DFT results

At the DFT (PBEsol) level, cubic Cr<sub>2</sub>AgTe<sub>4</sub> (#227) (under biaxial strain of -0.5% in the (001) plane) shows a ρ<sub>calc</sub> of 6.713 g/cm^3, a mean NN distance of 2.680 Å, a min. Te–1NN distance of 2.678 Å, a longest Te–neighbour distance in the first coordination sphere of 2.688 Å and a perpendicular strain ε<sub>⊥</sub> along the (001) normal of 0.656 %. According to DFT (PBE), cubic ordered Na<sub>0.75</sub>Li<sub>0.25</sub>Br (#215) has a ρ<sub>calc</sub> of 2.463 g/cm^3, a mean NN distance of 2.691 Å, a lattice constant a of 6.437 Å and a Br-site bond length averaged over the 4 nearest neighbours of 2.792 Å. According to DFT (r2SCAN), trigonal Sc<sub>3</sub>C<sub>2</sub>F (#164) (P3m1-ordered, unlike-pair fraction 17%) has a ρ<sub>calc</sub> of 3.669 g/cm^3, a mean NN distance of 2.329 Å, a lattice constant a of 3.277 Å and a unit cell dimension c of 17.31 Å. At the DFT (PBE) level, cubic perovskite SrCoO<sub>3</sub> (under biaxial strain of -0.8% in the (001) plane) shows a ρ<sub>calc</sub> of 5.773 g/cm^3, a mean NN distance of 2.065 Å, a min. Sr–1NN distance of 2.688 Å, a longest Sr–neighbour distance in the first coordination sphere of 2.713 Å and a perpendicular strain ε<sub>⊥</sub> along the (001) normal of 1.085 %. Measurements on unstrained SrCoO3 (perovskite, Pm-3m) find a density of 5.605 g/cm³ (from unit-cell volume). At the DFT (PBEsol) level, NaScTi2O6 (P4/mmm) shows a ρ<sub>calc</sub> of 3.938 g/cm^3, a mean NN distance of 2.046 Å, a lattice constant a of 3.792 Å, a unit cell dimension c of 7.614 Å and a Sc-site bond length averaged over the 12 nearest neighbours of 2.562 Å. At the DFT (PBEsol) level, InBSF4 (F-43m) shows a ρ<sub>calc</sub> of 4.448 g/cm^3, a mean NN distance of 1.839 Å, a lattice constant a of 7.040 Å and a S-site bond length averaged over the 20 nearest neighbours of 2.960 Å. According to PBE+D3(BJ), monoclinic Sb<sub>2</sub>S<sub>3</sub> (#12) has a ρ<sub>calc</sub> of 4.675 g/cm^3, a mean NN distance of 2.582 Å, a lattice constant a of 13.48 Å, a b-axis length of 3.849 Å, a unit cell dimension c of 9.390 Å and an interaxial angle β in the conventional cell of 97.92 deg. As measured, Sb2S3 (orthorhombic, Pnma) has a density of 4.61 g/cm³ (single crystal, 293 K). At the DFT (PBEsol) level, rhombohedral BiAlO<sub>3</sub> (#148) shows a ρ<sub>calc</sub> of 6.676 g/cm^3, a mean NN distance of 1.940 Å, a lattice constant a of 5.009 Å and an Al-site bond length averaged over the 6 nearest neighbours of 1.903 Å. When BiAlO3 (perovskite, R3c) is measured, the density is 8.201 g/cm³ (from unit-cell volume). According to DFT (PBEsol), tetragonal LaIn<sub>6</sub> (#125) has a ρ<sub>calc</sub> of 7.433 g/cm^3, a mean NN distance of 2.925 Å, a lattice constant a of 6.580 Å, a unit cell dimension c of 8.544 Å and a mean first-shell distance ⟨R⟩ for the In site of 2.910 Å. At the rev-vdW-DF2 level, hexagonal CaSiN<sub>2</sub> (#187) shows a ρ<sub>calc</sub> of 2.109 g/cm^3, a mean NN distance of 2.027 Å, a lattice constant a of 3.512 Å, a unit cell dimension c of 7.092 Å and a Ca-site bond length averaged over the 3 nearest neighbours of 2.027 Å. According to DFT (PBEsol), ZrSi (Cmmm) (started as Pmm2) has a ρ<sub>calc</sub> of 5.668 g/cm^3, a mean NN distance of 2.739 Å, a lattice constant a of 3.895 Å, a b-axis length of 4.659 Å, a unit cell dimension c of 3.852 Å and a shortest distance between zirconium and a neighbouring atom of 2.739 Å. In experiments on ZrSi (B27, Pnma), the density is 5.69 g/cm³ (calculated from X-ray cell). At the DFT (PBEsol) level, triclinic ordered Ta<sub>0.5</sub>Nb<sub>0.5</sub>Sb (#1) (P1-ordered, unlike-pair fraction 56%) shows a ρ<sub>calc</sub> of 10.38 g/cm^3, a mean NN distance of 2.771 Å, a lattice constant a of 6.597 Å, a b-axis length of 7.377 Å and a unit cell dimension c of 8.275 Å.